HISS run on tetragonal MgZrN₂ (110) surface in I4₁/amd, 7.9 Å thick film finished: ionization energy = 4.47 eV
r2SCAN run on trigonal ordered Ga₀.₂₅Al₀.₇₅P₀.₇₅As₀.₂₅ (112̄0) surface in P3m1, 5.8 Å thick film finished: ionization energy = 5.90 eV
HSE06 run on trigonal ordered Mg₀.₂₅Cd₀.₇₅Se₀.₇₅Te₀.₂₅ (112̄0) surface in P3m1, 6.5 Å thick film finished: ionization energy = 6.16 eV
PBEsol run on NaAgN2O4 in Fdd2, (100) surface, 5.8 Å film (remark: doubtful: the cells may differ in a second way, such as a distortion that only some of them made, so their differences needn't come from the stated change) finished: ionization energy = 5.94 eV